Simulation summary

| crystal | space group | case | theory | remark | result |
|---|---|---|---|---|---|
| h-BN | - | defect pair of Mg replacing B and a B vacancy (Mg_{B}–V_{B}) | HSE06 hybrid DFT | Mg_B–v_B(0) can rearrange into a lower defect; Mg_B–v_B(0) has rearranged away from the named sites; Mg_B–v_B(-1) has rearranged away from the named sites; Mg_B–v_B can rearrange into a lower defect | (0/-1) charge transition level above the VBM 2.03 eV; (0/-1) charge transition level below the CBM 3.52 eV |
| CsHgLiTe2 | I-4m2, no. 119 | N replacing Te (N_{Te}) | r2SCAN+rVV10 with HSE06 band edges | - | ZPL energy for hole capture by the -1 charge state 0.96 eV; Franck-Condon shift d_FC for capture of a hole by a center of charge -1 0.57 eV; mean phonon energy ħω for hole capture at q = -1 17 meV; lower limit of the Huang-Rhys parameter for hole capture at q = -1 34.0; crossing-point barrier for nonradiative multiphonon hole capture by the center in charge state -1 0.07 eV |
| Na2O7TeU | Ama2, no. 40 | (110) facet, top layer O, then O and O | r2SCAN meta-GGA | - | position of filled surface states above the valence band edge 0.45 eV; mean of the two principal surface stresses (tension positive) 1.5 N/m |
| ordered Ge0.3125Si0.6875 | P1, no. 1 | Ga replacing Ge (Ga_{Ge}), 1a (0.49, 0.43, 0.69), allowed μ_i giving the lowest defect ΔH_f | r2SCAN with HSE06 band edges | - | charge-state 0 formation energy (E_F at the VB maximum) 0.67 eV; charge-state -1 formation energy (E_F at the VB maximum) 0.70 eV |
| bixbyite In2O3 | Ia-3, no. 206 | interstitial Ar (Ar_{i}) diffusion, charge state 0 | HSE06 hybrid DFT | - | barrier to long-range migration in three dimensions 2.48 eV |
| ordered Sr0.5Ca0.5F2 | R-3m, no. 166 | interstitial H (H_{i}), under the most favorable growth conditions for the defect | r2SCAN with HSE06 band edges | - | charge-state +1 formation energy (E_F at the VB maximum) -3.21 eV; charge-state 0 formation energy (E_F at the VB maximum) 3.12 eV; charge-state -1 formation energy (E_F at the VB maximum) 8.54 eV |
| B2K2O6Zr | R-3m, no. 166 | N replacing O (N_{O}) | r2SCAN with HSE06 band edges | - | zero-phonon line for electron capture in charge state 0 2.92 eV; reorganisation energy λ for electron capture by a centre of charge 0 1.26 eV; average phonon energy ⟨ħω⟩ for electron trapping at a defect of charge 0 84 meV; lower-bound Huang-Rhys factor for capture of an electron by the defect with charge 0 14.9; configuration-coordinate crossing-point barrier for electron capture by the 0 charge state 0.55 eV; PL peak position for radiative electron capture by the 0 charge state 1.66 eV |
| BiMg2MnO6 | R3 | (2-1-13) surface, ending in Mg over O | r2SCAN meta-GGA | - | work function 5.57 eV |
| 4H-CSi | - | defect pair of Al replacing Si and a Si vacancy (Al_{Si}–V_{Si}) | r2SCAN meta-GGA | Al_Si–v_Si(-4) may not be converged; Al_Si–v_Si can rearrange into a lower defect; v_Si can rearrange into a lower defect | pair binding energy for Al_{Si}′ + V_{Si}′′′ → (Al_{Si}-V_{Si})′′′′ (isolated defects minus complex) -1.18 eV |
| C2N3Zr8 | C2/m, no. 12 | (001) facet, top layer a half-occupied layer of N, then Zr | r2SCAN meta-GGA | - | work function 3.74 eV |
| Ba2BrP7 | P2_1/m, no. 11 | (010) facet, top layer a half-occupied layer of P, then P, Ba2P3Br, P, 2 P and P, from the bulk band edges | HSE06 hybrid DFT | - | valence band maximum below the vacuum level 5.16 eV |
| KNaLaNbO5 | P4/nmm | Na vacancy | r2SCAN with HSE06 band edges | - | (0/-1) charge transition level above the VBM 1.30 eV; (0/-1) charge transition level below the CBM 3.77 eV |